First-principles data

We ran hybrid DFT (HSE06) on Ru₆RhAl₇ (P4/mmm, No. 123) and found that its elastic stiffness constant C33 is 373.9 GPa, its elastic stiffness constant C44 is 131.1 GPa and its Poisson's ratio (Hill) is 0.268. When a Pt-on-Pd substitution (PtPd) (site 1 of 4) in MoPd₉Ag₂ (P4/mmm, No. 123) (1 out of 18) is calculated with r2SCAN+rVV10, the mean density of states in a window of roughly ±0.4 eV centred on EF is 0.911 states/eV per atom. We ran DFT (r2SCAN) on a vanadium-on-Ni substitution in L10 NiFe (P4/mmm, No. 123) (V doping level: 12.5%) (remark: doubtful) and found that its mean density of states in a window of roughly ±0.4 eV centred on EF is 0.677 states/eV per atom, its spin polarization near the Fermi level is -60.10 %, its net magnetic moment of the simulation cell (spin only) is 24.22 Bohr magnetons and its highest spin moment of any atom is 2.863 Bohr magnetons. We ran rigid-ion Morse (force field) on Ca₃Al₂O₆ (tricalcium aluminate) (I4/mmm, No. 139) (remark: without LO-TO splitting) and found that its top zone-centre optical mode is 786 cm⁻¹. When a neutral As-on-I antisite defect (AsI) in TeAsI (P2₁/m, No. 11) (24-atom supercell, referenced to the pure elements) is calculated with SevenNet-0+D3(BJ) (machine-learned potential), the formation enthalpy is 1.19 eV. We ran MACE-MPA-0 (machine-learned potential) on the neutral P vacancy (VP) in YCuP (P6₃/mmc, No. 194) (24-atom supercell, referenced to the pure elements) and found that its formation enthalpy is 3.56 eV. We ran hybrid DFT (HSE06) on an Ag-on-Ni substitution (AgNi) in infinite-layer LaNiO₂ (1 out of 8) and found that its net magnetic moment of the simulation cell (spin only) is 6.904 Bohr magnetons and its highest spin moment of any atom is 1.264 Bohr magnetons. We ran PBEsol+DMFT on Ni substituting for Ag in alpha′-Ag3In (Pm-3m) (16.7% Ni) and found that its maximum PM-phase persistent d-shell moment is 0.169 Bohr magnetons and its largest instantaneous d-shell magnetic moment is 0.978 Bohr magnetons. We ran DFT (LDA) on a Fe-on-Si substitution (FeSi) in Hf₅Si₃ (P6₃/mcm, No. 193) (Fe doping level: 8.33%) and found that its mean density of states in a window of roughly ±0.4 eV centred on EF is 0.634 states/eV per atom, its spin polarization near the Fermi level is -0.21 %, its net magnetic moment of the simulation cell (spin only) is 0.203 Bohr magnetons and its highest spin moment of any atom is 0.179 Bohr magnetons. When the (100) face of In₅Al (Cmmm, No. 65) (slab thickness = 10.1 Å) is calculated with DFT-PBEsol (remark: doubtful), the vacuum work function is 3.88 eV. When the (101) face of ZrPd₅In₄ (P4/mmm, No. 123) (slab thickness = 13.0 Å) is calculated with DFT (r2SCAN), the vacuum work function is 4.40 eV. When the neutral Au vacancy (VAu) in YAuSi (P6̄m2, No. 187) (36-atom supercell, referenced to the pure elements) is calculated with r2SCAN+SOC, the formation enthalpy is 2.45 eV. We ran SevenNet-l3i5 (machine-learned potential) on a neutral As-on-Sb antisite (4-fold site) in Sr2Cu4AsSb3 (P-4m2) (30-atom cell, from the pure elements) and found that its formation enthalpy is -0.16 eV. We ran HLE17 on YScGa6Al4N12 (C2) and found that its computed energy band gap is 2.80 eV. We ran OFR2 on LaCu₂Sb₂ (Cmme, No. 67) and found that its mean density of states in a window of roughly ±0.4 eV centred on EF is 0.296 states/eV per atom. We ran HSE12 on a neutral Sc-on-Pt antisite (4-fold site) in La2ScPt3Si4 (P-4m2) (30-atom cell) and found that its mean density of states in a window of roughly ±0.4 eV centred on EF is 0.245 states/eV per atom. When a neutral B interstitial (Bᵢ) in Pt₅Cu₆ (P1, No. 1) (33-atom simulation cell) is calculated with DFT-PBEsol, the mean density of states in a window of roughly ±0.4 eV centred on EF is 0.595 states/eV per atom. We ran DFT (r2SCAN) on MnCu₃O₄ (Fmmm, No. 69) and found that its density is 5.811 g/cm³, its mean nearest-neighbor separation is 1.929 Å, its lattice constant a is 5.728 Å, its b lattice parameter is 5.907 Å, its unit-cell parameter c is 10.46 Å and its average bond length from Cu to its 4 closest atoms is 1.974 Å. When a Sb-on-As substitution (SbAs) in Zn₂Si₂P₃As (C2, No. 5) (1 out of 4) is calculated with hybrid DFT (HSE06), the computed largest gap near EF is 1.820 eV and the computed gap between the highest occupied and lowest unoccupied levels is 1.820 eV. When AgCu₄ (P4/mmm, No. 123) is calculated with DFT (r2SCAN), the lattice constant a is 2.703 Å, the unit-cell parameter c is 17.31 Å, the density is 9.507 g/cm³, the mean nearest-neighbor separation is 2.553 Å and the shortest interatomic distance is 2.488 Å. We ran DFT (r2SCAN) on the neutral Ti vacancy (VTi) (site 2 of 3) in Ti₃NbAl₂C₂ (P3m1, No. 156) (32-atom simulation cell) and found that its mean density of states in a window of roughly ±0.4 eV centred on EF is 0.539 states/eV per atom. We ran OFR2 on an Ir-on-Rh substitution (IrRh) in NbRhCu₄ (F4̄3m, No. 216) (1 out of 4) and found that its mean density of states in a window of roughly ±0.4 eV centred on EF is 0.396 states/eV per atom. When BaReF₆ (R3̄m, No. 166) is calculated with hybrid DFT (HSE06), the V/N is 15.2 A^3/atom. When SrAsH (R3m, No. 160) is calculated with DFT (r2SCAN), the lattice constant a is 4.763 Å and the unit-cell parameter c is 10.25 Å.